Calculated properties

NaFeO₃ (space group R3̄) by r²SCAN+U -> VB1–VB2 splitting in the spin channel of the VBM 0.18 eV
KBaTaS₄ (space group P2₁/m) by r²SCAN+rVV10 shifted to the HSE06 gap -> refractive index in the long-wavelength limit 2.15, ε_∞ 4.61, refractive index n (λ = 589 nm) 2.25, static electronic birefringence 0.063, birefringence Δn at 589 nm 0.075, Abbe number V_d 14
NiSnOS (space group P1̄) by DFT-r2SCAN -> elastic constant C45 -1.4 GPa, elastic constant C46 2.8 GPa, elastic constant C56 -1.5 GPa
C₁₃H₈BrI₂NO (space group P1̄) by r²SCAN+rVV10 shifted to the HSE06 gap -> refractive index in the long-wavelength limit 2.00, ε_∞ 4.01, refractive index n (λ = 589 nm) 2.16, static electronic birefringence 0.677, birefringence Δn at 589 nm 0.918, Abbe number V_d 5.8
Co₃Ir (space group Pmmm) by DFT-r2SCAN -> Co 3d electron count per atom (filled states) 7.7, occupied Co 3d band center relative to the Fermi level -2.98 eV, Ir 5d electron count per atom (filled states) 8.1, occupied Ir 5d band center relative to the Fermi level -3.52 eV
Na5P3O10 (space group C2/c) by DFT-r2SCAN -> P 3p electron count per atom (filled states) 1.1, occupied P 3p band center relative to the valence band maximum -4.82 eV, O 2p electron count per atom (filled states) 5.1, occupied O 2p band center relative to the valence band maximum -2.42 eV
Ca2VIr3 (space group P63/mmc) by DFT-r2SCAN -> imaginary part of the interband dielectric function at 3 eV 13, imaginary part of the interband dielectric function at 5 eV 7.7
Sc₂MnGa₈ (space group P4/mmm) by DFT-r2SCAN -> G-modulus 47.9 GPa, tensile modulus 120 GPa, ν 0.26, crystal density 6.34 g/cc, inverse volume compressibility 82.4 GPa, A_U 0.13
C₃₂H₂₀B₂F₂₀P₂ (space group P1̄) by r²SCAN+rVV10 -> theoretical smallest direct gap 4.17 eV
Ba4LaTiNb3O15 (space group P3m1) by DFT-r2SCAN -> Ti 3d electron count per atom (filled states) 2.0, occupied Ti 3d band center relative to the valence band maximum -2.76 eV, Nb 4d electron count per atom (filled states) 2.6, occupied Nb 4d band center relative to the valence band maximum -3.28 eV, O 2p electron count per atom (filled states) 5.0, occupied O 2p band center relative to the valence band maximum -1.88 eV
Ca3Al3P (space group P21/m) by DFT-r2SCAN -> cell volume per atom 24.5 A^3/atom
CoInGa₂O₆ (space group C2/c) by r²SCAN+U -> cobalt electric field gradient (V_zz) 11.4 ×10²¹ V/m², cobalt electric field gradient (EFG) asymmetry parameter 0.15, modulus of the cobalt nuclear quadrupole coupling e²Qq/h 116 MHz, max. NQR freq. (Co) 24.8 MHz, indium electric field gradient (V_zz) 6.38 ×10²¹ V/m², indium electric field gradient (EFG) asymmetry parameter 0.14